[r2SCAN+rVV10] β-Si3N4(0001) with 6.0 NH2 and 6.0 NH per nm², band of the bend of NH bonded to two Si (the 3rd highest in wavenumber of 3 such; one mode per cell) at the reacting site after the step N-H* + Si(nPr)Cl3 → N-Si(nPr)Cl2* + HCl, 1.5 nm² cell (remark: not checked against measurements; the product may have lower forms): integrated IR absorption intensity per cell, polarised along the surface normal = 3.3 km/mol
[DFT-PBEsol] α-cristobalite SiO2(101) with 4.9 single silanols per nm², band of the torsion of OH bonded to Si (one mode per cell) at the reacting site after the step O-H* + SiMe3(OMe) → O-SiMe2(OMe)* + CH4, 1.6 nm² cell (remark: not checked against measurements; the product may have lower forms; less sure, as it couples to atoms that were held; rough, from few k-points): in-plane infrared intensity I_x + I_y per cell = 100 km/mol
[rev-vdW-DF2] OH-functionalized Si(111) surface with one group bonded to each top-layer Si, band of the O-H stretch of OH bonded to Si (8 modes per cell) at the reacting site before the step O-H* + HfCl4 → O-HfCl3* + HCl, cell area 1.2 nm² (remark: not checked against measurements; an idealized termination): integrated IR absorption intensity per cell, polarised along the surface normal = 110 km/mol
[DFT-PBEsol] hydroxylated monoclinic HfO2(-111), with 2.3 terminal OH and 2.3 bridging OH per nm², band of the bend of OH bonded to two Hf (the lower in wavenumber of 2 such; one mode per cell) at the reacting site before the step OH* + MeSO3H → O3SMe* + H2O, 1.3 nm² cell (remark: not checked against measurements; rough, from few k-points): in-plane infrared intensity I_x + I_y per cell = 150 km/mol